Calculated properties

ordered InAs₀.₈Sb₀.₂(100) slab [No. 44], film thickness 4.4 Å by HSE06 hybrid DFT (remark: doubtful: it includes the strain energy of another functional's geometry) => surface energy γ 0.40 J m-2
Ti₇Co₆(101̄1) slab [No. 166], film thickness 4.2 Å by r2SCAN meta-GGA (remark: doubtful) => surface energy γ 2.56 J m-2
ZrPd2Cu [I4/mmm], (100) surface, 7.9 Å film by HSE06 hybrid DFT (remark: doubtful: it includes the strain energy of another functional's geometry) => surface energy γ 1.97 J m-2
Rb₂MgClBr₃(100) slab [No. 71], film thickness 7.5 Å by HSE06 hybrid DFT => surface energy γ 0.18 J m-2
BeOsSi(110) slab [No. 107], film thickness 10.5 Å by HSE06 hybrid DFT (remark: doubtful: it includes the strain energy of another functional's geometry) => surface energy γ 2.59 J m-2
Ca3N2 [C2/m], (100) surface, 12.1 Å film by HSE06 hybrid DFT => surface energy γ 0.89 J m-2
ErMn2Si2 [I4/mmm], (100) surface, 7.7 Å film by GGA-PBEsol => surface energy γ 2.15 J m-2
Hf₅MnRh₄(110) slab [No. 123], film thickness 6.8 Å by r2SCAN meta-GGA (remark: doubtful) => surface energy γ 1.67 J m-2
Ti₆GaN(112̄0) slab [No. 148], film thickness 7.7 Å by GGA-PBEsol => surface energy γ 2.30 J m-2
Ti2GeO6 [P42/mnm], (001) surface, 13.2 Å film by GGA-PBEsol => surface energy γ 1.92 J m-2
Ti₆MnP₂(101̄0) slab [No. 189], film thickness 5.9 Å by PET-OMat-S (machine-learned potential) => surface energy γ 1.75 J m-2
Ta₂Se₃(010) slab [No. 11], film thickness 8.4 Å by PET-OMat-S (machine-learned potential) => surface energy γ 0.82 J m-2
Ca2ZnNAs [P21/m], (100) surface, 12.7 Å film by PBEsol+D3 (remark: doubtful: it includes the strain energy of another functional's geometry) => surface energy γ 1.07 J m-2
ScIr2Ga4 [R-3m], (0001) surface, 6.9 Å film by GGA-PBEsol => surface energy γ 1.47 J m-2
Ti2NbIn [Cmcm], (001) surface, 7.1 Å film by PET-OMat-S (machine-learned potential) => surface energy γ 1.69 J m-2
CsRbZn₂P₂(112̄0) slab [No. 164], film thickness 10.2 Å by GGA-PBEsol => surface energy γ 0.43 J m-2
Ca₂MgO₃(001) slab [No. 71], film thickness 14.6 Å by GGA-PBEsol => surface energy γ 1.50 J m-2
Cs₂AgCl(001) slab [No. 63], film thickness 19.5 Å by HSE06 hybrid DFT (remark: doubtful: it includes the strain energy of another functional's geometry) => surface energy γ 0.15 J m-2
Ca₄LaSe₅(110) slab [No. 139], film thickness 8.9 Å by GGA-PBEsol => surface energy γ 0.47 J m-2
Ba₂P(001) slab [No. 227], film thickness 16.4 Å by PBEsol+D3(BJ)-ATM => surface energy γ 0.46 J m-2
NbReS₂Te₂(110) slab [No. 44], film thickness 15.3 Å by HSE06 hybrid DFT (remark: doubtful: it includes the strain energy of another functional's geometry) => surface energy γ 0.38 J m-2
Ga₃AlN₂As₂(010) slab [No. 8], film thickness 8.9 Å by HSE06 hybrid DFT (remark: doubtful: it includes the strain energy of another functional's geometry) => surface energy γ -0.09 J m-2
Pb₃O₄(100) slab [No. 55], film thickness 6.8 Å by GGA-PBEsol => surface energy γ 0.30 J m-2
Ta₂W₃Mo₄(112̄0) slab [No. 164], film thickness 6.7 Å by r²SCAN+SOC (remark: doubtful: it includes the strain energy of another functional's geometry) => surface energy γ 3.32 J m-2